a Mo5Si3(110) (I4/mcm)/AgCoO2(0001) (P63/mmc) stack was studied in r²SCAN+rVV10 with HSE06 band edges (remark: this method failed a lab check: a barrier's change between two metals on one substrate), where its n-type SBH equals 1.49 eV and its p-type SBH equals 1.30 eV.
Within r²SCAN+rVV10, a La(0001) (P63/mmc)/Au(111) (Fm-3m) junction, lattice match 2 is found to have a W_sep of 3.09 J/m^2, a shortest nearest-neighbour distance across the interface of 2.90 Å and a CPD of -1.89 eV.